Computed values

MoPt<sub>2</sub> (Immm, orthorhombic) by rev-vdW-DF2 => density of states within about 0.2 eV of the Fermi energy 0.633 states/eV per atom, ⟨v<sub>F</sub>⟩ 5.179 10⁵ m/s
(010) Ca<sub>6</sub>IrAg<sub>5</sub> surface (Cmmm, orthorhombic), 7.6 Å slab by N12 (remark: doubtful) => density of states within about 0.2 eV of the Fermi energy 0.534 states/eV per atom